crystal  space group  case  functional  remark  result
CH3CC(a) → CH2CC(a) + H(a) on the Ru(10-11) facet  -  -  rev-vdW-DF2  -  C-H separation at the saddle point for the dissociating bond 1.55 angstrom; rigid-slab imaginary frequency at the first-order saddle point, given as a positive number 862 cm-1; Bader charge on the adsorbate in the transition state (net) -0.73 e; zero-point energy correction to the forward activation energy -0.13 eV
gaseous SiF2I⁺  -  singlet, cation of: difluoroiodosilyl radical  ωB97X-D3(BJ)  -  Si–F distance (center to ligand) 1.540 angstrom; internuclear separation R(Si–I) 2.275 angstrom; angle subtended at Si by two F atoms 113 degrees; F–Si–I angle 123 degrees
alpha-alumina  R-3c  C–vacancy defect pair (C_Al–V_Al), charge +2, spin 2, about C1 symmetry, nucleus: O with 4 Al at 1.86 to 2.06 Å, 2.41 Å from the atom with the most spin  DD-PBE0 on HSE06 geometries  the ground state is unsure  ¹⁷O isotropic hyperfine coupling constant -7.12 MHz; A_dip(¹⁷O) (A∥ = A_iso + 2A_dip) -6.42 MHz; ¹⁷O quadrupole coupling constant -0.94 MHz; net unpaired spin inside the atomic Voronoi polyhedron 0.146 electrons
cyclo[C(CH3)(SiH3)CHCHCHCH] adsorbed on Sc/Si-terminated ScSi(010) (axes c < a < b)  -  -  detailed balance with unit sticking on rev-vdW-DF2  this method missed its lab check on binding energies; the program warned about an electronic state  log10 k_des (s⁻¹) at 200 °C -4.1; log10 k_des (s⁻¹) at 300 °C -0.1; log10 k_des (s⁻¹) at 400 °C 2.6